Simulation summary

formula & space group & case & method & remark & result \\
\hline
nitrided SiO2 on the polar faces of 4H-SiC & - & Si atom (bonded to 3 O at 1.61 to 1.63 Å and 1 Si at 2.36 Å; 1.2 Å from the defect's centre; 4.2 Å into the amorphous SiO2 from the interface at the C face (000-1) of 4H-SiC) at an O vacancy (charge 0; 3.4 Å into the amorphous SiO2 from the interface at the C face (000-1) of 4H-SiC) in a stack & HSE06 ΔSCF & atoms' shifts narrowly missed their lab check; one small model of the interface; the frozen core made Si's shifts 12% too large in test molecules; includes this model's interface dipole & Si 2p binding energy minus its average over interior sites of the 4H-SiC without the defect 1.76 eV \\
ZB gallium monoarsenide & - & Na replacing Ga, net magnetization 1 μB (q = -1), 0 μB (q = -2) & HISS & - & ΔQ (-1/-2) 4.57 amu^½ Å; maximum displacement of any atom between the q = -1 and q = -2 geometries 0.39 Å \\
hexagonal 2H-WS₂ (P63/mmc) with W sites 4.17% occupied by Tc (7.7×10²⁰ dopants/cm³) & - & bulk, neutral dopants in a periodic supercell, pristine r2SCAN+rVV10 lattice constants, C2v site symmetry, SOC neglected & TASK on r²SCAN+rVV10 geometries & not checked against measurements; another form is close in energy, and other methods may prefer it & CB group velocity divided by that of the pristine host, corrected for supercell folding and taken at the level one electron per impurity atom would reach 0.99; conduction-band spectral weight after unfolding, at the energy one electron per impurity atom would reach 77 %; Tc character of the conduction band at the Fermi level corresponding to one electron per dopant 3.8 %; projected weight of the undoped conduction band on the atom to be replaced, at the level one electron per dopant would reach 3.1 % \\
an O dangling bond (backed by two Al) near the interface of amorphous Al2O3 on monolayer MoS2 & - & 1.3 Å into the amorphous Al2O3 from interface 1 & r²SCAN+rVV10 & one site in one model; the defect moves or rebonds away from this site; includes a wider rearrangement of the stack; its depth differs with its charge; the same calculation in HSE06 missed its lab check & thermodynamic charge transition level ε(+1/-1) relative to the valence band maximum of monolayer MoS₂ 0.33 eV \\
ordered Hf₀.₅Zr₀.₅O₂ & Pc, No. 7 & pair made of La replacing Hf and Ga replacing Hf, polar orthorhombic phase, Hf and Zr in alternate (001) planes, charge -1, spin 1/2, about C1 symmetry, nucleus: Ga with 4 O at 1.88 to 1.93 Å, part of the defect, 2.81 Å from the atom with the most spin & DD-PBE0 on HSE06 geometries & this charge is never the stable one; the isotropic part lacks core polarization & Fermi contact term for ⁶⁹Ga -37.4 MHz; ⁶⁹Ga anisotropic hyperfine parameter b (A∥ = a + 2b) -0.65 MHz \\
hydroxylated m-ZrO₂(-111) slab with 4.5 bridge-bonded OH per nm² of surface & - & N atom (in C11H24HfN3; bonded to H, 2 C and Hf; donating an H bond to O) of reacted HfCp(NMe2)3 (turned into C11H24HfN3 (with H from the slab, on O)), at a coverage of 0.75/nm² & PBEsol ΔSCF on r²SCAN+rVV10 geometries & not checked against measurements; other products may be lower & N 1s binding-energy shift relative to gas-phase HfCp(NMe2)3 (N bonded to 2 C and Hf), averaged over 3 atoms of this kind 0.91 eV \\
aqueous Si-N scission of SiH(OH)₂-NHSiH₃ (SiN cluster model) by 2 HF & - & associative mechanism, 3 additional explicit waters, preformed etchant complex at 1 mol/L & PBE0-D3(BJ)/SMD//B3LYP-D4 & this method missed its lab check; the change with temperature is unreliable; ωB97M-V's Si-N barriers are far below those from measured etch rates & lg(k/s⁻¹) per bond from Eyring theory at 80 °C and c(preassociated etchant) = 1 mol/L 4.3 \\
vacancy of oxygen at the 180-degree domain wall on (010) in polar orthorhombic (Pca21) Hf₀.₅Zr₀.₅O₂ & - & with the tetragonal pattern kept and the polar layers in register, cations ordered in planes that alternate along c, at -2% biaxial strain across the polar axis, charge 0, defect at (0.25, 0.75, 0.25) of the non-polar parent's cell, 3-fold O site, one defect per 53 Å² of wall, wall moving with oxygen staying in its cation tetrahedron & LDA on r²SCAN+rVV10 geometries & not checked against measurements; may be far too low, as this method favours a form midway through the step & migration barrier for the domain-wall step through the defect, easier direction 0.199 eV; barrier to the wall stepping through the defect in the less favourable direction 0.211 eV; DW migration barrier, defect-free, same wall area 0.204 eV \\
diamond (carbon) & - & S-vacancy complex, net magnetization 1 μB (q = -1), 0 μB (q = -2) & r²SCAN & - & ΔQ (-1/-2) 0.42 amu^½ Å; maximum displacement of any atom between the q = -1 and q = -2 geometries 0.04 Å \\
fluorinated ZnO(10-10) surface of wurtzite, 11.9 F per nm² & - & F atom (in C5HF6O2; bonded to C; one of 6 alike) of reacted hexafluoroacetylacetone (enol) (split into C5HF6O2 (on Zn) and H (on O)), at a coverage of 0.75/nm² & r²SCAN on r²SCAN+rVV10 geometries & the surface is metastable, as it has a lower form; other products may be lower & Bader charge on F in the ground state -0.65 e; final-state partial charge on F from Bader analysis, including the charge of the core hole 0.07 e; increase in the adsorbate's Bader electron population with the core hole (an overestimate of the charge transfer) 0.11; spread of the F 1s initial-state shifts across like atoms (highest minus lowest) 0.16 eV \\
Al at the Si site near the SiO₂-on-Al₀.₂₅Ga₀.₇₅N polar-face interfaces & - & Al₀.₂₅Ga₀.₇₅N(000-1)/a-SiO₂, N face, interface 2, 1.9 Å into a-SiO₂, site coordinated by 1 N + 3 O & HSE06 & one site in one model; includes a wider rearrangement of the stack; involves a charge at which the stack's own anions bond to each other; this method missed its lab check; includes rebonding & ΔQ (+1/0) 10.7 amu^½ Å \\
the reactant complex of the gas-phase oxidative addition IrCl3 + CH3CH2I → Ir(C2H5)Cl3I & - & triplet & r²SCAN-D4//ωB97X-D3(BJ) & not checked against measurements; strong spin-orbit coupling is left out & H_rel (298 K, separated reactants as zero) -106.0 kJ mol⁻¹ \\
AlN(10-10) with all Al on-top sites singly occupied by OH and all N on-top sites by H & - & band of the O-H stretch of weakly hydrogen-bonded OH bonded to Al (one mode per cell) at the reacting site after the step O-H* + SiMe3(NMe2) → O-SiMe3* + HNMe2, 0.9 nm² supercell & r²SCAN+rVV10 & not checked against measurements; the product may have lower forms & IR intensity per cell from the dynamic dipole normal to the surface 62 km/mol \\
shorted capacitor of monoclinic (P21/c) Hf0.5Zr0.5O2 (001) between Ni(001) electrodes & - & 8 cation planes thick, ordered alloy, clamped to the polar phase's lattice, twofold axis a along the polar phase's long axis, fcc Ni strained to fit the film, abrupt single-domain model & PBEsol on r²SCAN+rVV10 geometries & not checked against measurements & total energy referenced to the corresponding polar-phase capacitor -65 meV per formula unit; ΔE_interfaces+field relative to the polar capacitor -0.16 J m-2 \\
acid dissociation [Pt(C₂H₈N₂)(H₂O)₂]²⁺ ⇌ [Pt(C₂H₈N₂)(OH)(H₂O)]⁺ + H⁺ in water & - & ligand, in any protonation state: ethylenediamine & LC-ωPBE-D3(BJ)/SMD//B3LYP-D4 with no outer waters and a literature proton hydration energy & the same calculation in ωB97M-V/SMD missed its lab check; the method's mean absolute error on like measurements is 4.1 log units & dissociation constant (pKa, 25 °C) 4.5 \\
hydroxylated monoclinic HfO2(-111), with 2.3 terminal OH and 2.3 bridging OH per nm² & - & Cl atom (bonded to Si, and to Hf of the surface) of intact adsorbed SiCl2, coverage 0.76 per nm² & PBEsol ΔSCF on r²SCAN+rVV10 geometries & not checked against measurements; at best metastable, as a reacted form is lower & Cl 2p3/2 core-level shift (CLS) from the line of Cl bound to Si in gas-phase SiCl₂ -2.56 eV \\
Ru(acac)2(CO)2 adsorbed on Ru(10-15) precovered with 8.9 H per nm² & - & 1.69 nm² cell, acac: acetylacetonate & rev-vdW-DF2 & - & shortest bond from adsorbate Ru to surface Ru 3.01 Å; minimum bond length from adsorbed-species oxygen to surface ruthenium 2.00 Å; minimum bond length from adsorbed-species carbon to surface ruthenium 1.88 Å; longest C–C bond in the adsorbed species 1.51 Å; longest Ru-O bond length in the adsorbate 2.13 Å; longest C-O bond length in the adsorbate 1.38 Å \\
amorphous In-Ga-Zn oxide (In:Ga:Zn = 3:2:1) & - & O atom (bonded to 1 In and 2 Ga; 3.90 Å from the defect) at interstitial H (charge +1; as a hydroxyl; nearest metals In at 2.6 Å, In at 2.7 Å, In at 2.7 Å, Ga at 2.8 Å and In at 3.0 Å) & r²SCAN & such values missed their lab check; a learned potential made the glass & ¹⁷O QCC (C_Q) 5.53 MHz; electric field gradient asymmetry parameter 0.56 \\
wurtzite gallium mononitride & - & pair made of Mn replacing Ga and Mg replacing Ga, charge -1, Cs symmetry, local vibrational mode: the 2nd highest of 4, in a phonon gap & r²SCAN & its lab check passed, but had no case like this & vibrational frequency in the harmonic approximation 372 1/cm; vibrational frequency in the harmonic approximation with magnesium-26 rather than magnesium-24 in the defect center 367 1/cm \\
interstitial-type H defect near the boundary of non-crystalline La₂O₃ on non-crystalline HfO₂ & - & distance to interface 1 = 2.6 Å, in a-HfO₂, CN(O) = 1 at q = +1, CN(Hf) = 1 and CN(La) = 2 at q = -1 & HSE06 & one site in one model; its depth differs with its charge & total spin magnetic moment (q = -1) 0.00 Bohr magnetons; shortest bond length of the H atom, to Hf, charge state -1 2.073 Å; IAO charge on the hydrogen atom (q = -1) -0.28 e \\
amorphous In-Ga-Zn oxide (In:Ga:Zn = 1:1:2) & - & 14 O atoms (those within 4 Å of the defect) at an O vacancy holding one H (charge -1; as H on metal; the missing O was bonded to 1 Ga and 2 Zn; nearest metals Zn at 1.6 Å, Ga at 1.7 Å, Zn at 2.1 Å, Zn at 3.2 Å and Ga at 3.3 Å) & r²SCAN & not checked against measurements; a learned potential made the glass; it may ionize in a larger cell; metals trap two of the electrons, and in HSE06 such forms are almost never as stable as charge +1; without the cell's charged background, about 0.2 eV higher per unit of positive charge & average defect-induced change in the initial-state O 1s binding energy of the same atoms -0.13 eV \\
glassy SnO₂ & - & one N2 molecule, at one cell's bottleneck, in a ring of 6 Sn and 6 O atoms, centred 1.32 Å from the nearest atom of the undisturbed glass, closest contact N to O 2.26 Å & r²SCAN on r²SCAN+rVV10 geometries & not checked against measurements; a learned potential made the glass; bonds of the glass change; for the intact gas, which may also react with the glass; a lower path may be missing & permeation barrier (highest point on the lowest-barrier path through the glass, relative to the free gas) 5.70 eV; overall diffusion barrier along the optimal minimum-energy path (MEP) through the glass, referenced to the lowest-energy site 3.13 eV \\
Ge segregated at the Σ5 (210)[001] symmetric tilt grain boundary in fcc Ir & - & solute swapped for an Ir atom 0.8 Å from the plane of the boundary, one per 0.83 nm² of boundary area & r²SCAN & this method missed its lab check; the solute relaxes over 1 Å off that site & segregation energy from substitutional solution in bulk iridium (negative when the solute is bound) -0.51 eV \\
Ga at the As site near the GaAs(110) interface with HfO₂ on top & - & IF 1, upper (110) GaAs face against HfO₂, depth 7.3 Å in GaAs, NN: 4 Ga & HSE06 & one site in one model; shallow levels aren't counted & stable charge state at the VBM of GaAs 0.00 e; stable charge state at the CBM of GaAs -2 e \\
COH adsorbed on θ-CuAl₂(101) (Al/Cu-terminated) & - & - & rev-vdW-DF2 & - & net adsorbate charge (Bader partitioning of the electron density) -2.20 e; ΔΦ upon adsorption (1 adsorbate per 1.41 nm²) -0.12 eV; highest harmonic vibrational frequency of the adsorbate 3230 1/cm \\
LiF (100) surface & - & ligand transfer F* + BCl3 → Cl* + BFCl2, which hands Cl to a top Li atom (originally bonded to 5 F), surface unit cell of 1.18 nm² & HSE06-D3(BJ)//r²SCAN+rVV10 & r2SCAN+rVV10 missed its lab check on barriers; a lower path may exist; a more strongly bound state lies off this path; the saddle may be that of another motion & effective barrier including desorption, defined as the largest rise from any state to a later state 0.58 eV \\
gaseous SeMe(NHtBu) & - & name: (tert-butylamido)(methyl)selenium & B2GP-PLYP-D3(BJ)//ωB97X-D3(BJ) & not checked against measurements & VIE 8.16 eV \\
amorphous In-Zn oxide (In:Zn = 1:2) & - & O atom (bonded to 2 In and 2 Zn; 2.84 Å from the defect) at an O vacancy with one H 2.4 Å away (charge -1; as H on metal; the missing O was bonded to 2 In and 2 Zn; the metals nearest to the vacant site are In at 1.8 Å, Zn at 2.2 Å, In at 2.4 Å, Zn at 2.4 Å and Zn at 3.5 Å) & r²SCAN & not checked against measurements; a learned potential made the glass; it may ionize in a larger cell; metals trap two of the electrons, and in HSE06 such forms are almost never as stable as charge +1; without the cell's charged background, about 0.2 eV higher per unit of positive charge; with the core hole its sign may differ & initial-state ΔBE(O 1s) vs. the O mean in the defect-free film -0.20 eV; initial-state O 1s core-level binding energy shift relative to the same atom in the defect-free structure -0.01 eV \\
amorphous In-Ga-Zn oxide (In:Ga:Zn = 3:1:1) & - & O atom (bonded to 3 In and 1 Ga; 3.76 Å from the defect) at interstitial H (charge -1; as H on metal; nearest metals In at 1.8 Å, In at 2.0 Å, Ga at 3.2 Å, Zn at 3.3 Å and Ga at 3.5 Å) & r²SCAN & not checked against measurements; a learned potential made the glass; usually not the lowest form at this charge; without the cell's charged background, about 0.2 eV higher per unit of positive charge; with the core hole its sign may differ & initial-state ΔBE(O 1s) vs. the O mean in the defect-free film 0.35 eV; initial-state O 1s core-level binding energy shift relative to the same atom in the defect-free structure -0.01 eV \\
a bilayer of MoSSe (S-Mo-Se from the bottom) on MoSSe (Se-Mo-S from the bottom) sliding from AbA BcB to AbA CaC stacking & - & at +2% biaxial strain, sites lettered from the bottom, anions in capitals & LDA & the same calculation in r2SCAN+rVV10 missed its lab check & Frenkel–Kontorova width of a shear-type domain wall 3.16 nm \\
bare 4H-SiC(11-20) & - & etch step CHF3(g) → CF2 (on 1 C and 1 Si) + F (on 1 Si) + H (on 1 C) (CHF3 breaking its C-F bond), 1.07 nm² cell & r²SCAN+rVV10 & other bonds change too & zero-point vibrational energy correction to the barrier from the adsorbed state -0.14 eV; ΔZPE‡ (separated reactants → TS) -0.14 eV \\
gas-phase dissociation MnCp(CO)(OH2) → MnCp(OH2) + CO & - & - & B2GP-PLYP-D3(BJ)//ωB97X-D3(BJ) & not checked against measurements; a ground state's spin is unsure; spin-contaminated & energy required to break the bond at T = 0 K 0.80 eV \\